DFT results

ScNbFeSiGe (Cm) was studied in DFT-LDA (remark: doubtful: it includes the strain energy of another functional's geometry), where its excess enthalpy over a mechanical mixture of C2/m ScNbFeSi2 and C2/m ScNbFeGe2 equals 3.557 meV per atom.